{"formula": "SnBiSbTe4", "case": "sheet", "xc": "BLYP", "electron affinity [eV]": 4.04}
{"formula": "Hf₂Zr₂SnS₁₀ (hafnium zirconium tin sulfide)", "sg": "C2/m", "case": "sheet, 2 layers thick", "xc": "rVV10", "electron affinity [eV]": 5.78}
{"formula": "RhAsTe", "sg": "Pca2₁", "case": "(010) facet, thickness t = 12.3 Å", "xc": "DFT-HSE06", "electron affinity [eV]": 4.43}
{"formula": "ScInS2", "sg": "P63/mmc", "case": "(11-20) surface, 7.3 Å film", "xc": "DFT-PBEsol", "electron affinity [eV]": 3.25}